Crystal & Space group & Case & Method & Result \\
\hline
ZrCo2Al & Fm-3m & on the lattice of ZrCo2Ga & DFT (r2SCAN) & density of states within about 0.2 eV of the Fermi level 0.326 states/eV per atom; mean Fermi velocity 4.428 10⁵ m/s; spin polarisation near the Fermi level 95.47 %; shear modulus (Hill average) 94.54 GPa; Young's modulus (Hill average) 240.2 GPa; elastic constant C11 287.3 GPa \\
Hg3BiI3 & Pm & - & DFT (r2SCAN) & volume 41 Å³ per atom \\